Formula	Space group	System	Theory	Result
β-silver gallium oxide	-	-	r²SCAN	median optical transition energy 6.699 eV
Sn7S2Se2Te3	R-3m	+2.4% biaxial strain in the (0001) plane	r²SCAN	unit cell dimension a 4.432 angstrom; lattice constant c 71.81 angstrom; mass per unit volume 5.857 g/cm³; average distance from each atom to its closest neighbor 3.044 angstrom; shortest S–X distance (X in the first shell) 2.967 angstrom; longest S–neighbour distance in the first coordination sphere 2.977 angstrom